DFT results

crystal, symmetry, case, method, surface energy γ [J/m2]
trigonal Li7MgBi, P3m1, (0001) surface, r²SCAN+rVV10, 0.58